Simulation summary

We ran DLPNO-CCSD(T)/CBS//B3LYP-D4 plus ωB97M-V/SMD solvation on the reaction Br2 + GaCl2(NH2)(H2O) → NH2Br + GaBrCl2(H2O) in aqueous solution (undissociated molecules at 1 mol/L in pure water, no explicit solvent) (remark: checked against only a few measurements) and found that its Gibbs free energy of reaction at 25 °C is 37.7 kJ/mol. We ran r2SCAN+rVV10 on hexafluoroacetylacetone (enol) adsorbed on Si0.5Ge0.5(100), with OH on each dimer's Si and H on its Ge, on alternate sides of the row (coverage 0.82 per nm², intact) (remark: not checked against measurements; one random arrangement of the alloy; at best metastable, as a reacted form is lower in r2SCAN+rVV10) and found that its ΔE_ads (negative means binding) is -0.64 eV. When Si on Ga's site next to a vacancy of O in InGaZnO4 (P2/m) (Ga and Zn ordered in rows, charge +1, C1 but nearly Cs symmetry, local vibrational mode: the highest of 4, mainly a stretch of O-Si) is calculated with HSE06 at r2SCAN's lattice (remark: its lab check passed, but had no case like this), the vibrational frequency in the harmonic approximation is 920 cm-1. We ran scalar-relativistic r2SCAN on a single gas-phase pair of neutral Co and Lu atoms (lowest electronic state found, spin-unrestricted) and found that its S² expectation value at an internuclear distance of 0.7 Å is 2.00, its S² expectation value at an internuclear distance of 0.8 Å is 0.26, its S² expectation value at an internuclear distance of 0.9 Å is 0.14, its S² expectation value at an internuclear distance of 1 Å is 0.12, its S² expectation value at an internuclear distance of 1.1 Å is 0.15 and its S² expectation value at an internuclear distance of 1.2 Å is 0.20. We ran DFT-LDA on perovskite-phase SrTiO3 with Ce occupying 1 of the Ti sites in 4 formula units (stress-free, space group P1, pseudocubic axes a ≤ b ≤ c, single domain at 0 K and fixed strain) (remark: the same calculation in r2SCAN+rVV10 missed its lab check; the cell is polar, so this may be a frozen ferroelectric's response; omits the quantum motion that keeps real SrTiO3 non-polar) and found that its smallest principal value of the zero-frequency dielectric tensor is 30.4, its middle eigenvalue of the static dielectric tensor is 54.1 and its largest eigenvalue of the static dielectric tensor is 59.6. When substitutional F on the O site in amorphous Ga-Zn-O (Ga:Zn = 1:1) (at an O site originally bonded to Ga at 1.79 Å, Zn at 1.90 Å, Zn at 1.95 Å, Fermi level at the conduction band minimum, against ½F2 and ½O2) is calculated with HISS (remark: a learned potential made the glass; not checked against measurements; one site in one model), the defect formation energy, q = +1 is 0.08 eV. When a surface Al atom (bonded to 8 Ru and 6 Al; 2.1 Å below the surface's top heavy atom; one of 8 alike) of bare RuAl(110) surface is calculated with PBEsol ΔSCF on r2SCAN+rVV10 geometries (remark: its lab check passed, but had no case like this), the ΔBE(Al 2p3/2) vs. the substrate peak is 0.08 eV. We ran r2SCAN meta-GGA on Th at the Σ7 symmetric tilt GB with (321) boundary plane and [-111] rotation axis in fcc Ir (substituting on the most open Ir site, one solute atom per 0.83 nm²) (remark: this method missed its lab check) and found that its E_seg vs. substitutional solute in bulk Ir (E_seg < 0: segregation favored) is -2.26 eV.